First-principles data

| Crystal | Space group | Method | Result | lab value |
|---|---|---|---|---|
| cubic potassium molybdenum oxide (K<sub>3</sub>Mo<sub>4</sub>O<sub>12</sub>) | Im-3m | r2SCAN | density 4.91 g/cm³; energy above competing phases 26 meV/atom; cohesive energy 5.31 eV/atom; states at Fermi level 0.19 per eV per atom | - |
| zinc-blende GaAs | F-43m | r2SCAN | density 5.28 g/cm³; energy above competing phases -454 meV/atom; cohesive energy 3.31 eV/atom | density 5.318 g/cm³ (cubic, 300 K), cohesive energy 3.18 eV per atom |